When a Zn atom (bonded to 3 O at 1.97 to 2.15 Å and 1 Ga at 2.48 Å; 1.6 Å from the defect's centre; 1.3 Å into the amorphous In3GaZn2O8 from the interface) at an O vacancy (charge 0; 0.5 Å into the amorphous In3GaZn2O8 from the interface) in a stack of non-crystalline HfO2 layer over a non-crystalline In3GaZn2O8 underlayer is calculated with HSE06 (remark: one small model of the interface), the Zn IAO charge (ground state) is 1.36 e.